Simulation summary

Q: What does DFT-r2SCAN give for MgZnO$_{2}$ in space group Pmc2₁ with 3.12% Ce substitution on the Zn sublattice, 6.6×10²⁰ cm⁻³ (ordered alloy, neutral dopants in a periodic supercell, undoped r2SCAN lattice parameters, without SOC) (remark: not checked against measurements; its carriers are neither clearly free nor bound)?
A: The mean energy of the second-lowest majority-spin Ce f level in the conduction band (above the valence band edge) is 4.65 eV, the bottom of the second-lowest majority-spin Ce f level in the conduction band (above the valence band edge) is 3.98 eV, the top of the second-lowest majority-spin Ce f level in the conduction band (above the valence band edge) is 5.12 eV, the filling of the second-lowest majority-spin Ce f level in the conduction band is 0.0 % and the share on Ce of the second-lowest majority-spin Ce f level in the conduction band is 83 %.